## Zr3Ti3Ga2P in No. 189
DFT-PBEsol results
bulk resistivity at room temperature: 42.7 μΩ·cm

## Hf2GaSb3 in No. 115, pressure: 3 GPa
DFT (r2SCAN) results
remark: without LO-TO splitting
ω_max(Γ): 205 cm^-1

## Ta3Co in No. 123
SOGGA results
remark: without LO-TO splitting
ω_max(Γ): 206 cm^-1

## Ba2BiSbO6 in No. 148, +2% biaxial strain in (0001), no Poisson relaxation
DFT (r2SCAN) results
ε_s: 41.2

## Cs4AgI3 in No. 65
MACE-MPA-0 (machine-learned potential) results
volume per atom: 58.9 Å3/atom

## MgHg4SeTe4 in Imm2, at 1 GPa
DFT (r2SCAN) results
volume per atom: 32.9 Å3/atom

## InGa2Al2P5 in No. 8
PET-OMat-S (machine-learned potential) results
K_0: 74 GPa

## AgAuICl in No. 8
DFT-PBEsol results
formation energy: -0.23 eV/atom

## SrNi2P2 in No. 139
SevenNet-0 (machine-learned potential) results
minimum optical phonon frequency ω_min at the Γ point (imaginary modes negative): 88.73 cm^-1

## Co2FeAl in P4/mmm
DFT-PBEsol results
minimum optical phonon frequency ω_min at the Γ point (imaginary modes negative): 162.4 cm^-1

## WPtAl in No. 129
LAK results
remark: doubtful: it includes the strain energy of another functional's geometry
formation energy: -0.29 eV/atom

## ScHfS in No. 129
HISS results
near-Fermi-level density of states (DOS, window half-width ≈ 0.2 eV): 0.525 states/eV per atom

## Au7Pt in Fm-3m
hybrid DFT (HSE06) results
near-Fermi-level density of states (DOS, window half-width ≈ 0.2 eV): 0.214 states/eV per atom

## NiZnAl in No. 131
hybrid DFT (HSE06) results
volume per atom: 14.8 Å3/atom

## Hg2SiSe4 in No. 82
PBEsol+D3(BJ) results
electron effective mass m*: 0.11 m₀

## CdY2Ag in P4/mmm, -1.2% biaxial strain in the (001) plane
MACE-MPA-0 (machine-learned potential) results
minimum optical phonon frequency ω_min at the Γ point (imaginary modes negative): 79.30 cm^-1

## Mg4SnSiO8 in No. 216
DFT-PBEsol results
volume per atom: 10.4 Å3/atom

## Pd9Al2Sn in No. 164
PET-OMAD-S (machine-learned potential) results
K_0: 173 GPa

## Ti4Zn in I4/mmm
optB86b-vdW results
remark: doubtful: it includes the strain energy of another functional's geometry
formation energy: -0.07 eV/atom

## RuCu2 in No. 164
HISS results
volume per atom: 12.5 Å3/atom

## Zr2PdZn3In2 in No. 115, constrained to the Zr2PdCu3In2 lattice
LAK results
near-Fermi-level density of states (DOS, window half-width ≈ 0.2 eV): 0.381 states/eV per atom

## FrYS2 in P63/mmc
DFT-PBEsol results
remark: without LO-TO splitting
ω_max(Γ): 300 cm^-1

## Rh2PtNiAl4 in No. 166, +3% shear, axes [1-100] and [0001]
HSEsol results
calculated E_g: 0.00 eV

## Mg2Rh3In in No. 65
hybrid DFT (HSE06) results
remark: without LO-TO splitting
ω_max(Γ): 309 cm^-1

## Ba3SrAg4Se6 in No. 8
PET-OMAD-S (machine-learned potential) results
remark: without LO-TO splitting
ω_max(Γ): 171 cm^-1

## Y2SSe2 in No. 71, under biaxial strain of -1.5% in the (100) plane
PET-OMAD-S (machine-learned potential) results
volume per atom: 26.1 Å3/atom

## NiAg4Sn in No. 12, constrained to the PdAg4Sn lattice
AM05 results
near-Fermi-level density of states (DOS, window half-width ≈ 0.2 eV): 0.438 states/eV per atom

## InGa3P3Sb in No. 156, under biaxial strain of -1.6% in the (11-20) plane
DFT-PBEsol results
strain energy per atom: 4.835 meV/atom
average in-plane stress (σ_xx + σ_yy)/2 (tensile > 0): -2.142 GPa

## Sn2GeSe2S in No. 8
DFT-PBEsol results
ρ: 5.758 g/cm^3
average nearest-neighbor distance ⟨d_NN⟩: 2.726 Å
lattice parameter along the a axis: 21.15 Å
lattice parameter b: 4.059 Å
unit-cell edge length c: 7.123 Å
conventional unit-cell parameter β: 109.3 degrees

## HfTiO4 in No. 109
TM results
calculated lowest direct band-gap energy E_dir: 2.599 eV

## YBiO4 in No. 15
DFT (r2SCAN) results
volume per atom: 13.2 Å3/atom

## RbZn4P2As in P4/mmm
r2SCAN+SOC results
electron effective mass m*: 0.22 m₀